r2SCAN meta-GGA run on SrYF5 (C2/c) finished: electronic permittivity by r2SCAN = 2.37
r²SCAN with independent particles and HSE06's gap run on orthorhombic copper cadmium germanium sulfide, gap: HSE06, wavelength: 589, thickness: 500 finished: spread of the onset of absorption between polarisations = 0.14 eV, absorption coefficient at 589 nm = 4.02 per μm, limiting solar efficiency of a film 500 nm thick = 25.4 %, electronic permittivity by independent particles = 6.69
r²SCAN+rVV10 run on MnSnI4 (C2/m) finished: barrier to sliding = 1.14 meV/Å², barrier to sliding, at the harder gap if there are two = 1.14 meV/Å²
r2SCAN meta-GGA run on LiCo3O6 (C2/m) finished: shear modulus = 45 GPa, Young's modulus = 115 GPa